Calculated properties

Ge-Ge bond cleavage by HF in the germanium cluster model Ge(GeH$_3$)(OH)$_2$-GeH$_3$ in water, etchant 1 mol dm⁻³, 1 additional explicit solvent water, direct route with no adduct by LC-ωPBE-D3(BJ)/SMD//B3LYP-D4 (remark: this method missed its lab check) → ΔG of the reactant complex vs. separated reactants (25 °C) 17.5 kJ/mol, ΔG(TS1) vs. separated reactants (Ge-F forms, Ge-Ge breaks, H transfer, 25 °C) 197.9 kJ/mol, Gibbs free energy of the intermediate (bond cleaved, new group on the central atom) relative to the separated reactants at 25 °C 163.4 kJ/mol, free energy of the hydrogen-transfer transition state TS2 with respect to the isolated reactants at 25 °C 164.2 kJ/mol, ΔG(separated reactants → product complex) at 25 °C -8.7 kJ/mol
ScF$_3$(100) surface at its five-coordinated site, reaction Sc(tfac)* + F* + Htfac(g) → Sc(tfac)2* + HF(g) (tfac = trifluoroacetylacetonate) at a top Sc atom (originally bonded to 5 F), in-plane supercell area: 1.62 nm2 by r²SCAN+rVV10 (remark: not checked against measurements; a state may be metastable; includes a rearrangement of the surface) → reaction energy of ligand uptake 0.48 eV